First-principles data

Cu2ZnSnS2Te2 (Fmm2, no. 42), at a pressure of 8 GPa
functional: LDA
atomic volume: 20.9 Å3/atom

AgCuTl2S4 (I-42m, no. 121), +3.6% isotropic strain within the (001) plane
functional: PBEsol
atomic volume: 23.6 Å3/atom